{"compound": "Ti(CO3)2 (titanium(IV) carbonate)", "space_group": "P2_1/c, monoclinic", "method": "DD-r2SCANH", "theoretical energy band gap [eV]": 4.66}
{"compound": "SrHf4N6 (strontium hafnium nitride)", "space_group": "C2/m, monoclinic", "method": "HSE06", "theoretical energy band gap [eV]": 1.01}
{"compound": "BaRh2Ge4S6", "space_group": "Pbca, orthorhombic", "method": "G0W0 with spin-orbit coupling", "theoretical energy band gap [eV]": 2.11}
{"compound": "BaCdO2", "space_group": "Pnma", "method": "r2SCANh", "theoretical energy band gap [eV]": 2.20}
{"compound": "Li2ZnSiS4", "space_group": "Pna2_1, orthorhombic", "method": "HSE06", "theoretical energy band gap [eV]": 4.70, "observed": "Li2ZnSiS4 (orthorhombic): band gap = 3.9 eV"}
{"compound": "Ca3Si2P4", "space_group": "P2_1/c, monoclinic", "method": "r²SCAN", "theoretical energy band gap [eV]": 1.14}
{"compound": "AgAlTe2", "space_group": "I-42d", "system": "start: r²SCAN", "method": "GW (G0W0 from r2SCAN)", "theoretical energy band gap [eV]": 2.51, "observed": "band gap = 2.35 eV (chalcopyrite)"}
{"compound": "Fe-Sn compound Fe5Sn7", "space_group": "I4mm, tetragonal", "method": "r²SCAN", "theoretical energy band gap [eV]": 0.00}
{"compound": "Ag2CO3 (disilver carbonate)", "space_group": "P2_1/m, monoclinic", "method": "DD-r2SCANH with spin-orbit coupling", "theoretical energy band gap [eV]": 2.77, "observed": "band gap = 2.5 eV (monoclinic)"}
{"compound": "ZnAlSbTe", "space_group": "Pmm2", "method": "HSE06", "theoretical energy band gap [eV]": 1.34}
{"compound": "Ga3O3(AsO4)", "space_group": "R3m, rhombohedral", "system": "non-spin-polarized", "method": "r2SCANh", "theoretical energy band gap [eV]": 4.47}
{"compound": "ZnIn2SnO6 (zinc indium tin oxide)", "space_group": "R3, rhombohedral", "method": "G0W0 with spin-orbit coupling", "theoretical energy band gap [eV]": 3.31}
{"compound": "Ba-Au compound Ba3Au2", "space_group": "R-3, rhombohedral", "method": "PBEsol", "theoretical energy band gap [eV]": 0.00}
{"compound": "β′-molybdic anhydride", "system": "start: r²SCAN", "method": "GW (G0W0 from r2SCAN)", "theoretical energy band gap [eV]": 3.08, "observed": "MoO3 (Pnma): band gap = 2.9 eV (crystalline)"}
{"compound": "Ba6ZrO8 (barium zirconium oxide)", "space_group": "Fm-3m, cubic", "method": "HSE06", "theoretical energy band gap [eV]": 4.02}
{"compound": "ordered Mg0.75Zn0.25O", "space_group": "Pm-3m, cubic", "method": "an optimally tuned hybrid with spin-orbit coupling", "theoretical energy band gap [eV]": 5.70}
{"compound": "Ga2TeS2", "space_group": "I4_1md, tetragonal", "method": "HSE06", "theoretical energy band gap [eV]": 3.01}
{"compound": "LiAsO3 (lithium metaarsenate)", "space_group": "R3c, rhombohedral", "method": "HSE06", "theoretical energy band gap [eV]": 3.53}
{"compound": "pyrochlore Tb2Zr2O7", "method": "HSE06", "remark": "4f levels left out", "theoretical energy band gap [eV]": 4.53}
{"compound": "Sc2Si2O7 (scandium pyrosilicate)", "space_group": "P-1, triclinic", "method": "HSE06", "theoretical energy band gap [eV]": 6.59}
{"compound": "Mg2Cd2Te3Se", "space_group": "Cm", "method": "HSE06", "theoretical energy band gap [eV]": 2.08}
{"compound": "calcite-type gallium orthoborate", "space_group": "R-3c, rhombohedral", "method": "HSE06", "theoretical energy band gap [eV]": 6.21}
{"compound": "Sr7MgNb16O32 (strontium magnesium niobium oxide)", "space_group": "Cm, monoclinic", "method": "r2SCANh", "theoretical energy band gap [eV]": 1.81}
{"compound": "orthorhombic lanthanum orthotantalate", "method": "HSE06", "theoretical energy band gap [eV]": 4.94}
{"compound": "quartz-type boron arsenate", "method": "TASK", "theoretical energy band gap [eV]": 6.16}
{"compound": "antifluorite Rb2Te", "space_group": "Fm-3m", "method": "G0W0 with spin-orbit coupling", "theoretical energy band gap [eV]": 3.49, "observed": "Rb2Te (phase not stated): band gap = 3.3 eV"}
{"compound": "PSe2", "space_group": "C2, monoclinic", "method": "HSE06", "theoretical energy band gap [eV]": 1.72}
{"compound": "Ag8BiRh7S16", "space_group": "Cm", "method": "HSEsol", "theoretical energy band gap [eV]": 0.57}
{"compound": "CdAsP", "space_group": "Pna21", "method": "an optimally tuned hybrid with spin-orbit coupling", "theoretical energy band gap [eV]": 1.89}
{"compound": "BaMg28Cd2ZnO32", "space_group": "I4/mmm, tetragonal", "method": "HSE06", "theoretical energy band gap [eV]": 4.51}
{"compound": "ordered BeGe0.5Si0.5N2", "space_group": "I-4, tetragonal", "method": "r²SCAN", "theoretical energy band gap [eV]": 4.05}
{"compound": "Ba2AlTe4 (barium aluminum telluride)", "space_group": "P2_1/m, monoclinic", "method": "r2SCAN+rVV10", "theoretical energy band gap [eV]": 0.00}